Simulation summary

At the DFT-r2SCAN level, La$_{8}$N$_{2}$P$_{4}$BiSb (space group Amm2) (remark: doubtful: it includes the strain energy of another functional's geometry) shows a formation energy referenced to the Cmcm phases of La$_{4}$NP$_{2}$Bi and La$_{4}$NP$_{2}$Sb of -0.174 meV atom⁻¹.